Computed values

## BeGaI₃ (space group Ama2, No. 40)
r²SCAN+rVV10 results
ionization potential (IP) of the isolated layer: 5.98 eV
1L electron affinity: 2.76 eV
geometric thickness of one layer (without vdW radii): 9.27 Å
interlayer spacing in the crystal: 12.70 Å
shortest interatomic distance between layers: 4.04 Å

## CdGaAsS (space group R3m, No. 160), V_S center
r²SCAN with HSE06 band edges results
trap level E_t − E_v (0/+2): 0.31 eV
trap depth E_c − E_t (0/+2): 1.08 eV

## Bi₄V₂O₁₁ (space group P-1, No. 2), Pb_Bi center, site 2i at 0.26 0.09 0.35, in the growth that favours it most
r²SCAN with HSE06 band edges results
E_form (E_F at midgap): 1.22 eV

## Ga₄Sb₃As (space group P-43m, No. 215), Si_Ga center, in the growth that favours it most
r²SCAN+rVV10 with HSE06 band edges results
E_form (E_F at midgap): 0.56 eV

## SiS₂ (space group P2₁/c, No. 14), S_Si center
r²SCAN+rVV10 with HSE06 band edges results
trap level E_t − E_v (+1/+2): 0.77 eV
trap depth E_c − E_t (+1/+2): 3.31 eV
acceptor ionization energy (-1/0): 2.56 eV
trap depth E_c − E_t (-1/0): 1.53 eV
trap level E_t − E_v (-2/-1): 2.67 eV
trap depth E_c − E_t (-2/-1): 1.41 eV

## monoclinic HfO₂ (space group P2₁/c, No. 14), (Ba_Hf–F_O) defect complex
r2SCAN results
lowest total energy found for defects 4.87 Å apart minus that of the nearest pair in the -1 charge state: 0.78 eV
lowest total energy found for defects 4.98 Å apart minus that of the nearest pair in the -1 charge state: 0.71 eV

## rock-salt PbSe (space group Fm-3m), interstitial H
r²SCAN+rVV10 with HSE06 band edges results
trap level E_t − E_v (-1/+1): 0.59 eV
trap depth E_c − E_t (-1/+1): 0.14 eV

## m-ZrO₂, (Ca_Zr–F_O) defect complex
HSE06 results
μ_spin(q = -1): 0 μB

## Al₄C₂SeS (space group I-4, No. 82), (1 0 1) facet, a half layer of Se termination above Al
r2SCAN results
work function: 5.12 eV

## GaIrS (space group Pmn21), (011) surface, ending in Ga over S, from the bulk band edges
HSE06 results
electron affinity χ: 4.54 eV

## BaAl₄O₇ (space group Pmn2₁, No. 31), (1 0 0) facet, Al termination above 2 O and, on the other side, BaO termination above Al
r2SCAN results
mean surface excess energy per unit area: 1.38 J/m^2
height of occupied surface states above the valence-band maximum (VBM): 0.95 eV
unoccupied surface-state depth (E_c − E_ss): 0.32 eV
azimuthally averaged mean surface stress (tensile > 0): -0.6 N/m

## BaMo₄O₈(PO₄)₂ (space group I-42m, No. 121), Moᵢ center, in the growth that favours it most
r²SCAN with HSE06 band edges results
remark: further charges may be stable
E_form at the VBM (q = +1): 3.55 eV
E_form at the VBM (q = 0): 6.16 eV
E_form at the VBM (q = -1): 6.89 eV
E_form at the VBM (q = -2): 9.57 eV